Computed values

compound & system & theory & remark & result \\
\hline
rearranged OH-terminated amorphous Al$_2$O$_3$ with 1.8 OH/nm² replaced by F & reaction OH(surface) + HF(g) → F(surface) + H2O(g), surface area of 1.11 nm² per cell & rev-vdW-DF2//r2SCAN+rVV10 & not checked against measurements; one patch of a glass that a learned potential made & mean reaction energy between zero coverage and this coverage -0.49 eV; mean differential reaction energy over the coverage step from 0.9 per nm² to this coverage -0.42 eV \\
rearranged fluorinated m-HfO$_2$($\bar{1}$11) with surface F, after 0.8 O/nm² are each replaced by 2 F & reaction O(surface) + 2 HF(g) → 2 F(surface) + H2O(g), surface area of 1.31 nm² per cell & RPBE//r2SCAN+rVV10 & not checked against measurements; a rebuilt layer, which a real surface needn't reach & mean reaction energy between zero coverage and this coverage -1.08 eV \\
restructured bare (010) surface of β-Ga$_2$O$_3$ following adsorption of 20.4 hydrogen atoms per square nanometer & reaction 1/2 H2(g) → H(surface), surface area of 1.37 nm² per cell & RPBE//r2SCAN+rVV10 & not checked against measurements; a rebuilt layer, which a real surface needn't reach & mean reaction energy between zero coverage and this coverage -0.07 eV; mean differential reaction energy over the coverage step from 14.6 per nm² to this coverage 0.26 eV \\
AlN(10-10), with one OH on each top Al and one H on each top N, after adsorbing 8.6 HCl per nm² & reaction HCl(g) → HCl(surface, split or whole), surface area of 0.93 nm² per cell & rev-vdW-DF2//r2SCAN+rVV10 & not checked against measurements; a rebuilt layer, which a real surface needn't reach; the starting surface has a lower form & mean reaction energy between zero coverage and this coverage -1.05 eV; mean differential reaction energy over the coverage step from 6.5 per nm² to this coverage -0.58 eV \\
S-substituted amorphous InGaZnO$_4$ (1.7 O/nm² replaced, initially bare surface) & reaction O(surface) + H2S(g) → S(surface) + H2O(g), surface area of 1.16 nm² per cell & rev-vdW-DF2//r2SCAN+rVV10 & not checked against measurements; one patch of a glass that a learned potential made & mean reaction energy between zero coverage and this coverage -1.32 eV; mean differential reaction energy over the coverage step from 0.9 per nm² to this coverage -1.26 eV \\
rearranged OH-terminated amorphous SiO$_2$ with 1.4 OH/nm² replaced by F & reaction OH(surface) + HF(g) → F(surface) + H2O(g), surface area of 1.45 nm² per cell & HSE06//r2SCAN+rVV10 & not checked against measurements; one patch of a glass that a learned potential made & mean reaction energy between zero coverage and this coverage -0.38 eV; mean differential reaction energy over the coverage step from 0.7 per nm² to this coverage -0.37 eV \\
W(110) + 21.2 O/nm² (adsorbed on the bare surface) & reaction 1/2 O2(g) → O(surface), surface area of 0.85 nm² per cell & r2SCAN+rVV10 & this method missed its lab check; a rebuilt layer, which a real surface needn't reach; this coverage is unstable against its neighbours, or a lower structure was missed & mean reaction energy between zero coverage and this coverage -3.65 eV; mean differential reaction energy over the coverage step from 14.2 per nm² to this coverage -2.47 eV \\
hydroxylated MgO(111) surface (13.1 bridging OH per nm²) after adsorption of 4.4 HF per nm² & reaction HF(g) → HF(surface, split or whole), surface area of 0.92 nm² per cell & rev-vdW-DF2//r2SCAN+rVV10 & not checked against measurements; a rebuilt layer, which a real surface needn't reach & mean reaction energy between zero coverage and this coverage -1.48 eV; mean differential reaction energy over the coverage step from 2.2 per nm² to this coverage -1.51 eV \\
initially bare Cu(100), after adsorbing 3.9 N per nm² & reaction N(g) → N(surface), 1.01 nm² cell & rev-vdW-DF2//r2SCAN+rVV10 & r2SCAN+rVV10 missed its lab check & mean reaction energy between zero coverage and this coverage -4.82 eV \\
Si$_{0.5}$Ge$_{0.5}$(100)-(2×1) with one H on each dimer atom, after exchanging 1.6 H per nm² for Cl & reaction H(surface) + HCl(g) → Cl(surface) + H2(g), surface area of 1.23 nm² per cell & r2SCAN+rVV10 & this method missed its lab check on metals; one random arrangement of the alloy & mean reaction energy between zero coverage and this coverage -0.86 eV; mean differential reaction energy over the coverage step from 0.8 per nm² to this coverage -0.85 eV \\
Al(111) + 14.5 Br/nm² (adsorbed on the bare surface) & reaction HBr(g) → Br(surface) + 1/2 H2(g), surface area of 0.83 nm² per cell & r2SCAN+rVV10 & this method missed its lab check; a rebuilt layer, which a real surface needn't reach & mean reaction energy between zero coverage and this coverage -1.30 eV \\
initially bare rutile TiO2(110), after adsorbing 5.2 HF per nm² & reaction HF(g) → HF(surface, split or whole), 1.15 nm² cell & HSE06//r2SCAN+rVV10 & not checked against measurements; a rebuilt layer, which a real surface needn't reach; sensitive to the slab's thickness & mean reaction energy between zero coverage and this coverage -1.23 eV; mean differential reaction energy over the coverage step from 3.5 per nm² to this coverage -1.04 eV \\
Ir(111) + 23.6 F/nm² (adsorbed on the bare surface) & reaction F(g) → F(surface), surface area of 0.76 nm² per cell & RPBE//r2SCAN+rVV10 & r2SCAN+rVV10 missed its lab check; a rebuilt layer, which a real surface needn't reach & mean reaction energy between zero coverage and this coverage -2.81 eV \\
Mo(110) + 10.7 N/nm² (adsorbed on the bare surface) & reaction NH3(g) → N(surface) + 3/2 H2(g), surface area of 0.84 nm² per cell & r2SCAN+rVV10 & this method missed its lab check; a rebuilt layer, which a real surface needn't reach & mean reaction energy between zero coverage and this coverage -0.63 eV \\
TiN(100) + 2.8 H/nm² (adsorbed on the bare surface) & reaction 1/2 H2(g) → H(surface), surface area of 0.71 nm² per cell & RPBE//r2SCAN+rVV10 & not checked against measurements & mean reaction energy between zero coverage and this coverage 0.38 eV; mean differential reaction energy over the coverage step from 1.4 per nm² to this coverage 0.44 eV \\
Si(100) slab with F surface coverage of 1.7 atoms per square nanometre, built from the bare p(2×2) surface with buckled dimers & reaction HF(g) → F(surface) + 1/2 H2(g), surface area of 1.18 nm² per cell & HSE06//r2SCAN+rVV10 & r2SCAN+rVV10 missed its lab check on metals & mean reaction energy between zero coverage and this coverage -1.86 eV \\
Pt(111) + 7.5 O/nm² (adsorbed on the bare surface) & reaction O(g) → O(surface), surface area of 0.80 nm² per cell & r2SCAN+rVV10 & this method missed its lab check; a rebuilt layer, which a real surface needn't reach; r2SCAN+rVV10's magnetism here may be an artefact & mean reaction energy between zero coverage and this coverage -3.92 eV \\
Br-exchanged β-Si$_3$N$_4$(0001) (initially 6.0 NH$_2$ and 6.0 NH per nm², 4.0 NH$_2$ per nm² replaced by Br) & reaction NH2(surface) + 1/2 Br2(g) → Br(surface) + 1/2 N2(g) + H2(g), surface area of 1.50 nm² per cell & rev-vdW-DF2//r2SCAN+rVV10 & not checked against measurements & mean reaction energy between zero coverage and this coverage 0.06 eV \\
InP(110) + 4.1 H/nm² (adsorbed on the bare surface) & reaction 1/2 H2(g) → H(surface), surface area of 1.47 nm² per cell & rev-vdW-DF2//r2SCAN+rVV10 & r2SCAN+rVV10 missed its lab check on metals & mean reaction energy between zero coverage and this coverage -0.14 eV; mean differential reaction energy over the coverage step from 2.7 per nm² to this coverage -0.20 eV \\
RuAl(110) + 23.9 H/nm² (adsorbed on the bare surface) & reaction H(g) → H(surface), surface area of 1.00 nm² per cell & RPBE//r2SCAN+rVV10 & r2SCAN+rVV10 missed its lab check; r2SCAN+rVV10's magnetism here may be an artefact & mean reaction energy between zero coverage and this coverage -2.57 eV \\
hydroxylated bixbyite In2O3(111), with 3.4 bridging OH per nm², after replacing 2.3 OH per nm² by Br & reaction OH(surface) + HBr(g) → Br(surface) + H2O(g), 1.78 nm² cell & rev-vdW-DF2//r2SCAN+rVV10 & not checked against measurements & mean reaction energy between zero coverage and this coverage -1.00 eV; mean differential reaction energy over the coverage step from 1.1 per nm² to this coverage -0.85 eV \\
NiAl(110) + 1.1 F/nm² (adsorbed on the bare surface) & reaction 1/2 F2(g) → F(surface), surface area of 0.92 nm² per cell & r2SCAN+rVV10 & this method missed its lab check & mean reaction energy between zero coverage and this coverage -3.80 eV \\
initially bare Ni(111), after adsorbing 9.6 S per nm² & reaction H2S(g) → S(surface) + H2(g), 0.62 nm² cell & rev-vdW-DF2//r2SCAN+rVV10 & r2SCAN+rVV10 missed its lab check; a rebuilt layer, which a real surface needn't reach; its electronic state is in doubt & mean reaction energy between zero coverage and this coverage -1.48 eV \\
initially bare GaAs(110), after adsorbing 4.4 HF per nm² & reaction HF(g) → HF(surface, split or whole), 1.35 nm² cell & (RPA+rSE)@PBEsol//r2SCAN+rVV10 & r2SCAN+rVV10 missed its lab check on metals & mean reaction energy between zero coverage and this coverage -1.23 eV \\
Ge(100) slab with O surface coverage of 12.5 atoms per square nanometre, built from the bare p(2×2) surface with buckled dimers & reaction O(g) → O(surface), surface area of 1.28 nm² per cell & HSE06//r2SCAN+rVV10 & r2SCAN+rVV10 missed its lab check on metals; a rebuilt layer, which a real surface needn't reach & mean reaction energy between zero coverage and this coverage -5.34 eV \\
Au(100) + 8.9 Br/nm² (adsorbed on the bare surface) & reaction HBr(g) → Br(surface) + 1/2 H2(g), surface area of 1.34 nm² per cell & rev-vdW-DF2//r2SCAN+rVV10 & r2SCAN+rVV10 missed its lab check; a rebuilt layer, which a real surface needn't reach & mean reaction energy between zero coverage and this coverage -0.48 eV \\
hydroxylated monoclinic ZrO$_2$($\bar{1}$11) surface bearing 4.5 bridging OH/nm², after 4.5 OH/nm² were substituted by Cl & reaction OH(surface) + 1/2 Cl2(g) → Cl(surface) + 1/2 O2(g) + 1/2 H2(g), surface area of 1.33 nm² per cell & HSE06//r2SCAN+rVV10 & not checked against measurements & mean reaction energy between zero coverage and this coverage 1.28 eV \\
initially bare NiSi(010), in the setting Pnma, whose b is the shortest axis, after adsorbing 0.9 F per nm² & reaction HF(g) → F(surface) + 1/2 H2(g), 1.13 nm² cell & r2SCAN+rVV10 & not checked against measurements; a rebuilt layer, which a real surface needn't reach; the starting surface has a lower form & mean reaction energy between zero coverage and this coverage -1.90 eV \\